Calculated properties

According to PBEsol on HSE06 geometries, interstitial Ge in diamond cubic Si (space group Fd-3m) (charge +1, spin 1/2, about C3v symmetry, nucleus: Si with 4 Si at 2.35 to 2.36 Å, 4.51 Å from the atom with the most spin, mean of 3 alike) (remark: this charge is never the stable one; probably depends on the cell's size; the isotropic part lacks core polarization) has a ²⁹Si Fermi contact term of -56.9 MHz and an anisotropic ²⁹Si hyperfine constant b (A∥ = a + 2b) of -0.88 MHz.
At the r2SCAN on HSE06 geometries level, a silicon-site vacancy in 4H-silicon carbide (4H polytype, charge -1, spin 3/2, on the hexagonal site of Si, about C3v symmetry, nucleus: Si with 4 C at 1.88 to 1.89 Å, 4.74 Å from the atom with the most spin, mean of 3 alike) (remark: the isotropic part lacks core polarization) shows a ²⁹Si Fermi contact term of 0.68 MHz and an anisotropic ²⁹Si hyperfine constant b (A∥ = a + 2b) of -0.06 MHz.
According to HSE, a carbon–oxygen defect pair (C_N–O_i) in β-silicon nitride (space group #176) (charge 0, spin 1/2, on the N site with 3 Si at a mean 1.74 Å, about Cs symmetry, nucleus: Si with 4 N at 1.73 to 1.74 Å, 4.81 Å from the atom with the most spin, mean of 2 alike) (remark: the isotropic part lacks core polarization) has a ²⁹Si Fermi contact term of -5.10 MHz and an anisotropic ²⁹Si hyperfine constant b (A∥ = a + 2b) of -0.59 MHz.
At the HSE level, a vacancy–vacancy defect pair (V_Ge–V_Si) in zinc blende SiGe (an ordered alloy, charge +1, spin 1/2, about Cs symmetry, nucleus: Si with 3 Ge at 2.39 to 2.40 Å, with the most spin) (remark: the isotropic part lacks core polarization) shows a ²⁹Si Fermi contact term of -277 MHz and an anisotropic ²⁹Si hyperfine constant b (A∥ = a + 2b) of -46.8 MHz.
At the r2SCAN on HSE06 geometries level, nitrogen replacing oxygen in zircon-type hafnium orthosilicate (charge +2, spin 1/2, about C1 symmetry, nucleus: Si with 4 O at 1.60 to 1.77 Å, 2.57 Å from the atom with the most spin) (remark: a lower, rearranged state exists; the isotropic part lacks core polarization) shows a ²⁹Si Fermi contact term of -25.5 MHz and an anisotropic ²⁹Si hyperfine constant b (A∥ = a + 2b) of -3.46 MHz.
According to r2SCAN on HSE06 geometries, a nitrogen antisite on the oxygen site in sinoite (disilicon dinitride oxide) (charge +1, spin 1, about Cs symmetry, nucleus: Si with 1 O at 1.62 Å and 3 N at 1.71 to 1.74 Å, 4.17 Å from the atom with the most spin, mean of 2 alike) (remark: HSE06, which gave the structure, may spread the hole too far; the isotropic part lacks core polarization) has a ²⁹Si Fermi contact term of -2.40 MHz and an anisotropic ²⁹Si hyperfine constant b (A∥ = a + 2b) of -0.37 MHz.
According to PBEsol on HSE06 geometries, an oxygen-site vacancy in quartz (silicon dioxide) (space group #154) (charge -1, spin 1/2, about C1 symmetry, nucleus: Si with 3 O at 1.67 to 1.70 Å and 1 Si at 2.43 Å, with the most spin) (remark: a lower, rearranged state exists; the isotropic part lacks core polarization) has a ²⁹Si Fermi contact term of -613 MHz and an anisotropic ²⁹Si hyperfine constant b (A∥ = a + 2b) of -27.7 MHz.